Computed values

When Cu4ZnCdPb2Te8 (Amm2) is calculated with PBEsol, the avg. distance from Zn to its 4 NNs is 2.639 angstrom.
We ran HSE06 on Hg2Mg2Zn2SSe5 (Cm, #8) and found that its avg. distance from Zn to its 4 NNs is 2.489 angstrom and its avg. distance from Mg to its 4 NNs is 2.552 angstrom.